Calculated properties

Mo on S's site beside a vacancy of S across the layer in free-standing monolayer 2H-MoS2 was studied in r2SCAN+rVV10 with spin–orbit coupling (remark: such values missed their lab check), where its transition level ε(+/0) measured from the VBM equals 0.32 eV, its transition level ε(+/0) measured down from the CBM equals 1.41 eV, its vacuum-aligned ε(+1/0) equals -5.81 eV, its transition level ε(0/-) measured from the VBM equals 1.57 eV, its transition level ε(0/-) measured down from the CBM equals 0.16 eV and its vacuum-aligned ε(0/-1) equals -4.55 eV.
N on C's site next to interstitial O in 4H-SiC in P63mc (in its lowest form at each charge) was studied in HSE06 (remark: its two charges lie on unlike sites or axes; not checked against measurements), where its transition level ε(+/-) measured from the VBM equals 1.89 eV, its ∂(ε(+1/-1) − E<sub>VBM</sub>)/∂P equals 1 meV/GPa and its d(E<sub>C</sub> − E<sub>T</sub>)/dp, +1/-1 level equals 1 meV/GPa.
single H adatom on a freestanding 1T-HfSe<sub>2</sub> monolayer was studied in r2SCAN+rVV10 (remark: depends on the cell's size; the same atoms are lower as another defect; one charge is never the lowest in HSE06 (negative U); such values missed their lab check), where its transition level ε(0/-) measured from the VBM equals 0.86 eV, its transition level ε(0/-) measured down from the CBM equals 0.09 eV and its vacuum-aligned ε(0/-1) equals -5.04 eV.
As on Ti's site in tetragonal PbTiO3 in P4mm was studied in DD-RSH-CAM (remark: this method missed its lab check), where its transition level ε(+/-) measured from the VBM equals 2.07 eV and its transition level ε(+/-) measured down from the CBM equals 1.81 eV.
Interstitial Mo in monoclinic HfO2 in P21/c was studied in DD-RSH-CAM (remark: a lower state may be missing; less sure for a partly filled d or f shell; an unsure finite-size correction; the carriers may be the host's own; a charge may not be stable; this method missed its lab check), where its transition level ε(6+/5+) measured from the VBM equals 0.73 eV and its transition level ε(6+/5+) measured down from the CBM equals 6.05 eV.
Ag on Y's site in cubic Y2O3 in Ia-3 (on the 8a site with 6 O neighbours at a mean 2.28 Å) was studied in HSE06 (remark: less sure for a partly filled d or f shell; the host's gap may be too narrow), where its transition level ε(-/2-) measured from the VBM equals 2.38 eV and its transition level ε(-/2-) measured down from the CBM equals 3.27 eV.
Within r²SCAN, the point defect Te<sub>O</sub> in monoclinic gallium oxide (oxygen site having 3 gallium neighbours, mean distance 1.91 Å, excess of spin-up over spin-down worth 1 μB at charge +5 and 0 μB at charge +4) (remark: it has rearranged away from the named sites; one charge is never the lowest (negative U); the same atoms are lower as another defect; an unsure charge correction; this method missed its lab check) is found to have a transition level ε(5+/4+) measured from the VBM of 0.30 eV and a transition level ε(5+/4+) measured down from the CBM of 2.72 eV.
Gd on C's site in C in Fd-3m was studied in G0W0@r2SCAN + r2SCAN relaxation energies (remark: not converged with the cell's size; an unsure finite-size correction; the host's gap may be too narrow; not checked against measurements; 4f levels left out), where its transition level ε(2+/+) measured from the VBM equals 0.68 eV.
The point defect Na<sub>i</sub> in bixbyite indium oxide in Ia-3 was studied in r2SCAN with HSE06 band edges + a hydrogenic model with r2SCAN's band mass (remark: a lower state may be missing; the host's gap may be too narrow), where its transition level ε(+/0) measured from the VBM equals 2.58 eV and its transition level ε(+/0) measured down from the CBM equals 0.03 eV.
Within DD-RSH-CAM, the point defect Co<sub>W</sub> in 2H-tungsten diselenide in P6<sub>3</sub>/mmc (remark: less sure for a partly filled d or f shell; this method missed its lab check) is found to have a transition level ε(0/-) measured from the VBM of 0.54 eV, a transition level ε(0/-) measured down from the CBM of 0.97 eV, a transition level ε(-/2-) measured from the VBM of 0.99 eV and a transition level ε(-/2-) measured down from the CBM of 0.52 eV.
Within HSE06, In on As's site in monoclinic As2Se3 in P21/c (on the 4e site with 3 Se neighbours at a mean 2.42 Å) (remark: a lower state may be missing; a charge may not be stable) is found to have a transition level ε(0/-) measured from the VBM of 1.91 eV and a transition level ε(0/-) measured down from the CBM of 0.14 eV.
Within HSE06 on r2SCAN geometries, an extra Cu atom in amorphous sp²-bonded BN (mean over cells' lowest sites) (remark: not checked against measurements; the glass is a bond-switching model; the guest binds to a flaw of the glass in some cells; a charge between them is left out, as it didn't stay on the guest) is found to have a transition level ε(+/-) measured from the VBM of 2.30 eV.
The point defect Mn<sub>La</sub> in A-type lanthanum oxide (spin-polarized, total moment 4 μB at charge state 0 and 5 μB at charge state -1) was studied in r²SCAN (remark: this method missed its lab check), where its transition level ε(0/-) measured from the VBM equals 1.93 eV and its transition level ε(0/-) measured down from the CBM equals 2.30 eV.
The point defect Zr<sub>Zn</sub> in indium gallium zinc oxide in R3m was studied in DD-RSH-CAM + a hydrogenic model with r2SCAN's band mass (remark: less sure for a partly filled d or f shell; the host's gap may be too wide), where its transition level ε(2+/+) measured from the VBM equals 4.36 eV, its transition level ε(2+/+) measured down from the CBM equals 0.11 eV, its transition level ε(+/0) measured from the VBM equals 4.44 eV and its transition level ε(+/0) measured down from the CBM equals 0.03 eV.
Within r2SCAN with HSE06 band edges, bismuth on the aluminum site in CuAu-ordered Ga0.5Al0.5As (atomically ordered alloy) (remark: spin-orbit coupling matters here, and is left out) is found to have a transition level ε(2+/+) measured from the VBM of 0.39 eV, a transition level ε(2+/+) measured down from the CBM of 1.46 eV, a transition level ε(+/0) measured from the VBM of 0.94 eV and a transition level ε(+/0) measured down from the CBM of 0.91 eV.
Within DD-RSH-CAM, the point defect Bi<sub>Ti</sub> in anatase (titanium dioxide) (remark: spin-orbit coupling matters here, and is left out; this method missed its lab check) is found to have a transition level ε(+/-) measured from the VBM of 3.22 eV and a transition level ε(+/-) measured down from the CBM of 1.44 eV.
The point defect Hg<sub>Si</sub> in low quartz (silica) (net spin moment: 1 μB for charge -1, 0 μB for charge -2, metastable defect configuration for charge -1) was studied in HSE06, where its transition level ε(-/2-) measured from the VBM equals 3.68 eV and its transition level ε(-/2-) measured down from the CBM equals 4.14 eV.
Within r2SCAN with HSE06 band edges, the point defect Co<sub>Ti</sub> in tausonite (strontium titanate) (remark: not converged with the cell's size; less sure for a partly filled d or f shell; a charge may not be stable; the host's gap is unsure; this method missed its lab check) is found to have a transition level ε(2-/3-) measured from the VBM of 3.22 eV and a transition level ε(2-/3-) measured down from the CBM of 0.11 eV.
Within G0W0@r2SCAN + r2SCAN relaxation energies, the point defect Cu<sub>i</sub> in YAG garnet (remark: a lower state may be missing; less sure for a partly filled d or f shell; the host's gap may be too narrow; not converged with the cell's size; not checked against measurements) is found to have a transition level ε(2+/+) measured from the VBM of 2.39 eV.
K on Si's site in α-Si3N4 in P31c (on the 6c site with 4 N neighbours at a mean 1.74 Å) was studied in G0W0@r2SCAN + r2SCAN relaxation energies (remark: the host's gap may be too narrow; not converged with the cell's size; not checked against measurements), where its transition level ε(0/-) measured from the VBM equals 1.33 eV and its transition level ε(-/2-) measured from the VBM equals 3.83 eV.
Within G0W0@r2SCAN + r2SCAN relaxation energies, the point defect As<sub>O</sub> in α-alumina (remark: an unsure finite-size correction; the host's gap may be too narrow; not converged with the cell's size; not checked against measurements) is found to have a transition level ε(5+/3+) measured from the VBM of 3.21 eV and a transition level ε(3+/+) measured from the VBM of 4.10 eV.
The point defect Co<sub>B</sub> in cubic boron arsenide in F-43m was studied in r2SCAN with HSE06 band edges (remark: less sure for a partly filled d or f shell; this method missed its lab check), where its transition level ε(+/0) measured from the VBM equals 0.29 eV, its transition level ε(+/0) measured down from the CBM equals 1.54 eV, its transition level ε(0/-) measured from the VBM equals 0.84 eV and its transition level ε(0/-) measured down from the CBM equals 0.98 eV.
Within G0W0@r2SCAN + r2SCAN relaxation energies, C on Li's site in ferroelectric LiTaO3 in R3c (remark: the host's gap is unsure; not converged with the cell's size; not checked against measurements) is found to have a transition level ε(3+/+) measured from the VBM of 4.16 eV.
The point defect Rh<sub>Zn</sub> in zinc oxide (spin-polarized, total moment 1 μB at charge state +2 and 2 μB at charge state +1) was studied in r²SCAN (remark: this method missed its lab check), where its transition level ε(2+/+) measured from the VBM equals 0.13 eV and its transition level ε(2+/+) measured down from the CBM equals 1.13 eV.